orthorhombic VO (space group Pmmn), compare: mixture by PBE against the same mixture -> ΔE_PBE vs. competing-phase mixture 183 meV per atom
CaFeF5 (space group C2/c), compare: mixture by PBE against the same mixture -> ΔE_PBE vs. competing-phase mixture 6 meV per atom
LiSr2FeN2 (space group P42/mnm), compare: mixture by PBE against the same mixture -> ΔE_PBE vs. competing-phase mixture 31 meV per atom
triclinic Hg2TiI6 (space group P-1), compare: mixture by PBE against the same mixture -> ΔE_PBE vs. competing-phase mixture 47 meV per atom
NaLi2Cl3 (space group P42/mnm), compare: mixture by PBE against the same mixture -> ΔE_PBE vs. competing-phase mixture 11 meV per atom
MgBe2H6 (space group Ibam), compare: mixture by PBE against the same mixture -> ΔE_PBE vs. competing-phase mixture 15 meV per atom
rhombohedral HgTi4TaF4 (space group R3m), compare: mixture by PBE against the same mixture -> ΔE_PBE vs. competing-phase mixture 49 meV per atom
tetragonal SrMnCl4 (space group I41/a), compare: mixture by PBE against the same mixture -> ΔE_PBE vs. competing-phase mixture 9 meV per atom
LiO3 (space group Imm2), compare: mixture by PBE against the same mixture -> ΔE_PBE vs. competing-phase mixture 82 meV per atom
rhombohedral Ba2SrV2O8 (space group R-3m), compare: mixture by PBE against the same mixture -> ΔE_PBE vs. competing-phase mixture 13 meV per atom
rhombohedral Cr2(CN2)3 (space group R-3c), compare: mixture by PBE against the same mixture -> ΔE_PBE vs. competing-phase mixture 115 meV per atom
tetragonal BiZnO2Cl (space group P4mm), compare: mixture by PBE against the same mixture -> ΔE_PBE vs. competing-phase mixture 18 meV per atom